At the r²SCAN level, Sc3Mg2Hf2 in #65 shows a L* (CIELAB colour) of 79, a redness (a*) of 1, a CIE b* of 0.00 and a metric chroma C*ab of 1.

According to r²SCAN, NiCu2Al3 in #65 has a L* (CIELAB colour) of 83, a redness (a*) of 0.00, a CIE b* of 0.00 and a metric chroma C*ab of 0.00.

At the r²SCAN level, La2Cu2Ag in #65 shows a L* (CIELAB colour) of 80, a redness (a*) of 3, a CIE b* of 16 and a metric chroma C*ab of 16.

At the r²SCAN level, YNi2Sn2 in #139 shows a L* (CIELAB colour) of 69, a redness (a*) of -5, a CIE b* of 0.00 and a metric chroma C*ab of 5.